When a (110)-oriented surface of orthorhombic Lu₃TaO₇ (C222₁, orthorhombic) is calculated with r²SCAN, the surface energy is 1.25 J/m².
When a (101̄1)-oriented surface of hexagonal ordered Hf₀.₂₅Ti₀.₇₅ (P6₃/mmc, hexagonal) is calculated with r2SCAN+rVV10, the surface energy is 2.37 J/m².
We ran r2SCAN+D4 on a (010)-oriented surface of orthorhombic TiTe₅ (Cmcm, orthorhombic) and found that its surface energy is 0.12 J/m².
When a (0001)-oriented surface of hexagonal NaNi₂Al (P6₃/mmc, hexagonal) (nonmagnetic calculation) is calculated with r²SCAN, the surface energy is 0.57 J/m².
We ran r²SCAN on a (213̄1)-oriented surface of hexagonal MoAl₂ (P6₂22, hexagonal) and found that its surface energy is 1.77 J/m².
When a (221̄)-oriented surface of monoclinic Mg₁₆HfTi₇O₃₂ (C2, monoclinic) is calculated with r²SCAN, the surface energy is 1.20 J/m².
When a (101)-oriented surface of orthorhombic ThTaGe₂ (Pnma, orthorhombic) is calculated with r2SCAN+rVV10, the surface energy is 1.49 J/m².
When a (321)-oriented surface of theta-copper dialuminide is calculated with r²SCAN, the surface energy is 1.28 J/m².
When a (201)-oriented surface of tetragonal AuAlSe₂ (P4₂/m, tetragonal) is calculated with r2SCAN+rVV10, the surface energy is 0.39 J/m².
When a (101̄7)-oriented surface of rhombohedral Sc₁₆O₁₅ (R3̄m, rhombohedral) is calculated with r2SCAN+rVV10, the surface energy is 1.43 J/m².
We ran r2SCAN+rVV10 on a (100)-oriented surface of cubic perovskite CaNbO₃ (Pm3̄m, cubic) and found that its surface energy is 1.26 J/m².
We ran r²SCAN on a (010)-oriented surface of orthorhombic Ti₃NbC₄ (Cmmm, orthorhombic) and found that its surface energy is 1.68 J/m².